Calculated properties

(10-11)-oriented Co2 Y3 surface [P-3m1, No. 164], 9.8-Å-thick slab; HSE06 hybrid DFT; calculated band gap 0.00 eV
(11-20)-oriented Ag2 Co1 Cu1 surface [R3m, No. 160], 4.1-Å-thick slab; HSE06 hybrid DFT; calculated band gap 0.00 eV